Task: estimate the DFT-r2SCAN result for calcium borohydride (P-42m).
Answer: net magnetic moment μ 0.00 μ_B/atom

Q: What does r²SCAN+rVV10 give for PbTaS2 (P63/mmc)?
A: The net magnetic moment μ is 0.00 μ_B/atom.

Q: What does r²SCAN+rVV10 give for InGdCs2Se4 (I-42m)?
A: The net magnetic moment μ is 0.88 μ_B/atom.

Q: What does DFT-PBE give for Li7Si2 (C2/m)?
A: The net magnetic moment μ is 0.00 μ_B/atom.

Task: estimate the r²SCAN+D3 result for RbSbAsF7 (P1).
Answer: net magnetic moment μ 0.00 μ_B/atom

Q: What does r²SCAN+rVV10 give for cesium trichlorocuprate(II) (P21/c)?
A: The net magnetic moment μ is 0.00 μ_B/atom.

Task: estimate the DFT-HSE06 result for Mn4Rb8F19 (Pm-3m).
Answer: net magnetic moment μ 0.23 μ_B/atom

Task: estimate the DFT-PBEsol result for SnLiS2 (P-3m1).
Answer: net magnetic moment μ 0.00 μ_B/atom